Na4VO4F in P21
functional: r²SCAN
density: 2.53 g/cm³
energy above competing phases: 22 meV/atom
cohesive energy: 4.56 eV/atom

tantalum cobalt germanide TaCoGe in Pnma
functional: r²SCAN
density: 12.56 g/cm³
energy above competing phases: -99 meV/atom
cohesive energy: 5.88 eV/atom
states at Fermi level: 0.22 per eV per atom

Pd4Pt3Cu4 in Immm
functional: r²SCAN
density: 13.72 g/cm³
energy above competing phases: 39 meV/atom
cohesive energy: 4.54 eV/atom
states at Fermi level: 0.86 per eV per atom

Zr3Co3Ga3H2 in P-62m
functional: r²SCAN
density: 7.68 g/cm³
energy above competing phases: -2 meV/atom
cohesive energy: 4.56 eV/atom
states at Fermi level: 0.38 per eV per atom

La₂Cu₂Ga intermetallic in P4/mbm
functional: r²SCAN
density: 6.87 g/cm³
energy above competing phases: 79 meV/atom
cohesive energy: 4.01 eV/atom
states at Fermi level: 0.66 per eV per atom

cesium cadmium antimonide CsCd₄Sb₃ in Cmcm
functional: r2SCAN+rVV10
density: 6.25 g/cm³
cohesive energy: 2.09 eV/atom
states at Fermi level: 0.005 per eV per atom

lithium thallium iridium fluoride LiTl₂IrF₆ in P3̄m1
functional: r²SCAN
density: 7.75 g/cm³
energy above competing phases: 51 meV/atom
cohesive energy: 3.87 eV/atom

Cu₄VSeCl₆ in F4̄3m
functional: r2SCAN+U
density: 3.47 g/cm³
energy above competing phases: 45 meV/atom
states at Fermi level: 0.21 per eV per atom

strontium cobalt germanide SrCo₂Ge₂ in I4/mmm
functional: r²SCAN
density: 6.50 g/cm³
energy above competing phases: -19 meV/atom
cohesive energy: 4.16 eV/atom
states at Fermi level: 0.29 per eV per atom

CdI2-type GeI2 in P-3m1
functional: r2SCAN+rVV10
density: 5.09 g/cm³
energy above competing phases: -42 meV/atom
cohesive energy: 2.63 eV/atom
experiment: cohesive energy 2.31 eV per atom (heats of formation)

ordered Ba₀.₅Sr₀.₅Cl₂ in Pmn2₁
functional: r2SCAN+rVV10
density: 3.73 g/cm³
energy above competing phases: 11 meV/atom
cohesive energy: 4.54 eV/atom

LuThBi intermetallic in P4/nmm
functional: r2SCAN+rVV10
density: 11.54 g/cm³
cohesive energy: 5.03 eV/atom
states at Fermi level: 0.701 per eV per atom